Calculated properties

Formula & Symmetry & System & Method & Remark & Result \\
\hline
rhombohedral Hf$_{2}$V$_{3}$Fe & No. 166 & scandium atom occupying a hafnium lattice site ($\mathrm{Sc_{Hf}}$), 1 out of 8 & r2SCAN & - & substitutional energy 0.82 eV \\
tetragonal Fe$_{8}$Zn & No. 139 & - & r2SCAN & - & unit cell dimension a 8.520 Å; c-axis length 2.955 Å; density 7.928 g/cm³; mean nearest-neighbor separation 2.476 Å; minimum distance between any two atoms 2.454 Å \\
triclinic ZrTi$_{4}$VN$_{6}$ & No. 1 & - & PBEsol & - & density of electronic states g(E) within roughly 0.4 eV on either side of the Fermi level 0.449 states/eV per atom \\
rhombohedral Ru$_{2}$PtNiAl$_{4}$(11$\bar{2}$0) & No. 166 & slab thickness = 10.5 Å & HSE03 & - & calculated E$_{g}$ 0.00 eV \\
monoclinic Rb$_{2}$CaZn$_{2}$Se$_{2}$S$_{2}$ & No. 8 & - & LDA & - & ΔH$_{f}$ -1.30 eV per atom \\
rhombohedral Co$_{2}$Ni$_{2}$Cu$_{3}$ & No. 160 & iron atom occupying a nickel lattice site ($\mathrm{Fe_{Ni}}$) (site 1 of 2), dopant: Fe, 25% & r2SCAN & - & unit cell dimension a 2.493 Å; c-axis length 43.20 Å; ⟨d⟩ from the doped site to its 12 NNs 2.512 Å; relative change in volume per atom 1.019 % \\
monoclinic Y$_{3}$Ir$_{2}$Ga$_{9}$ & No. 12 & neutral antisite yttrium on the iridium sublattice ($\mathrm{Y_{Ir}}$), 28-atom cell, chemical potentials of the pure elements & MACE-MPA-0 (machine-learned potential) & - & defect formation enthalpy ΔH$_{f}$ 1.59 eV \\
trigonal ordered Sn$_{0.25}$Si$_{0.75}$ & No. 156 & neutral tin monovacancy ($\mathrm{V_{Sn}}$) (site 1 of 3), 36-atom simulation cell & SOGGA11 & - & density of electronic states g(E) within roughly 0.4 eV on either side of the Fermi level 0.229 states/eV per atom \\
IrRhGe4 & I41/amd & (110) surface, 4.2 Å film & LDA & - & vacuum work function 4.76 eV \\
monoclinic Pd$_{2}$Au$_{2}$Cu(110) & No. 12 & slab thickness = 7.1 Å & optB88-vdW & - & vacuum work function 5.16 eV \\
monoclinic Sr$_{2}$PdIn$_{2}$(010) & No. 12 & slab thickness = 8.8 Å & HSEsol & - & calculated E$_{g}$ 0.00 eV \\
tetragonal Hf$_{3}$RhCu$_{2}$ & No. 123 & - & PET-OMAD-S (machine-learned potential) & - & lowest optical phonon frequency at Γ (imaginary shown as negative) 59.45 cm-1 \\
trigonal KAg$_{2}$FeV$_{2}$O$_{8}$ & No. 147 & neutral antisite potassium on the silver sublattice ($\mathrm{K_{Ag}}$), 42-atom cell, chemical potentials of the pure elements & PBEsol & not the ground state & defect formation enthalpy ΔH$_{f}$ -2.60 eV \\
monoclinic ordered Cd$_{0.4}$Zn$_{0.6}$Se & No. 8 & iron atom occupying a zinc lattice site ($\mathrm{Fe_{Zn}}$) (site 1 of 2), 1 out of 9 & PBEsol & - & total spin magnetic moment of the cell 4.002 μ_B; highest spin moment of any atom 3.221 μ_B \\
orthorhombic La$_{5}$Pt$_{2}$Sn & No. 69 & potassium atom occupying a lanthanum lattice site ($\mathrm{K_{La}}$) (3-fold site), 1 out of 20 & HSE06 & - & density of electronic states g(E) within roughly 0.4 eV on either side of the Fermi level 0.760 states/eV per atom \\
trigonal HfTaC$_{2}$ & No. 156 & niobium atom occupying a hafnium lattice site ($\mathrm{Nb_{Hf}}$) (site 1 of 3), 1 out of 9 & mBEEF & doubtful: it includes the strain energy of another functional's geometry & substitutional energy 0.95 eV \\